| compound | symmetry | system | theory | a_iso(¹⁷O) [MHz] | ¹⁷O anisotropic HFCC A_aniso (A∥ = A_iso + 2A_aniso) [MHz] | electric quadrupole interaction constant eQV_zz/h of O-17 [MHz] | Voronoi atomic spin population ρ [electrons] |
|---|---|---|---|---|---|---|---|
| alpha-aluminum(III) oxide | - | Au-for-Al substitution (AuAl), charge 0, spin 1, about C3 symmetry, nucleus: O with 4 Al at 1.85 to 1.97 Å, 4.75 Å from the atom with the most spin, mean of 3 alike | DD-PBE0 on HSE06 geometries | -1.68 | -0.79 | 2.62 | 0.008 |
| monoclinic HfO2 | P21/c | F on O's site next to Si on Hf's site, charge 0, spin 1/2, on the O site with 3 Hf at a mean 2.08 Å, about C1 symmetry, nucleus: O with 1 Si at 1.72 Å and 3 Hf at 2.19 to 2.37 Å, 1.72 Å from the atom with the most spin | DD-PBE0 on HSE06 geometries | -44.9 | -6.31 | -3.01 | 0.042 |